DFT results

the reaction CH3CH2I* → CH3CHI* + H* on Pt(111) by r2SCAN+rVV10//rev-vdW-DF2 (remark: not checked against measurements) => reaction energy (each species adsorbed separately) -0.44 eV
Ir(111), with a quarter layer of O in fcc hollows (2×2), Cl atom (bonded to Ge, and to Ir of the surface) of intact adsorbed GeCl4, coverage 0.98 per nm² by RPBE ΔSCF on r2SCAN+rVV10 geometries (remark: not checked against measurements; at best metastable, as a reacted form is lower) => core-level Cl 2p3/2 binding-energy shift (relative to Cl bonded to Ge in gaseous GeCl4, after adding the adsorbate-free surface's work function) -2.63 eV
β-Si3N4(0001) with 6.0 NH2 and 6.0 NH per nm², band of the antisymmetric N-H stretch of weakly hydrogen-bonded NH2 bonded to Si (2 modes per cell) at the reacting site after the step N-H* + SiPh(OMe)3 → N-SiPh(OMe)2* + MeOH, 1.5 nm² cell by r2SCAN+rVV10 (remark: not checked against measurements; the product may have lower forms) => infrared intensity (per cell, field normal to the surface) 16 km/mol
bare AlN(10-10), ordered monolayer of the thiol C11H22S (R-SH → RS* + H*, R = undec-10-enyl, H* on a surface anion), 3.24 molecules per nm², 1 per cell by BEEF-vdW on rev-vdW-DF2 geometries (remark: this kind of calculation missed its lab check; such changes were mostly too negative) => change in work function on coating (the step in the vacuum level, with no band bending) -0.55 eV
the gas-phase reaction MoCp2 + B(OH)(OSiH3)2 → MoH(OB(OSiH3)2)Cp2, second reactant: a molecular model of boron's hydroxyl; surface modeled: silica by ωB97M-V//ωB97X-D3(BJ) (remark: not checked against measurements) => activation enthalpy at 298 K (from separated reactants, singlet path) 43.2 kJ/mol
Nb₂O₅ in the amorphous state, reaction Nb-O + CH3OH → Nb-OCH3 + H-O of one molecule with one Nb-O bond, for one 1.8 Å Nb–O bond selected for low product energy, attacked Nb coordinated by 5 O, leaving O by 2 Nb, Nb–O–Nb angle 142° by r2SCAN+rVV10 (remark: barely checked against measurements; a learned potential made the glass; other bonds change too; probably about 0.2 eV too low, to judge by coupled cluster on molecules; the search is unsure in glasses with a metal; the attacked bond doesn't fully break) => transition-state energy (relative to the free gas and the empty glass) 0.37 eV, activation barrier (from the molecule's lowest state beside the bond) 0.91 eV
the reaction SiHCl3* → SiHCl2* + Cl* on Si-terminated NiSi2(111) precovered with 8.7 Cl per nm², 1.15 nm² cell by harmonic transition-state theory on rev-vdW-DF2 (remark: this method missed its lab check on clean surfaces' barriers; the surface itself rearranges; the barrier may be too high, as the path starts above the reactants' lowest state; the layer rearranges into a higher form than its reference, and a lower one may exist) => log10 of the forward rate constant in s⁻¹ (200 °C) -18.6, log10 of the forward rate constant in s⁻¹ (300 °C) -13.3, log10 of the forward rate constant in s⁻¹ (400 °C) -9.6
amorphous Ga-Zn mixed oxide with a molar Ga-to-Zn ratio of 1:5, Zn atom (bonded to 4 O; 3.68 Å from the defect) at an O vacancy holding one H (charge -1; as H on metal; the missing O was bonded to 1 Ga and 3 Zn; nearest metals Ga at 1.6 Å, Zn at 1.7 Å, Zn at 2.1 Å, Zn at 2.2 Å and Zn at 3.0 Å) by LAK on r2SCAN geometries (remark: such values missed their lab check; a learned potential made the glass; it may ionize in a larger cell; metals trap two of the electrons, and in HSE06 such forms are almost never as stable as charge +1) => quadrupole coupling C_Q of ⁶⁷Zn 16.9 MHz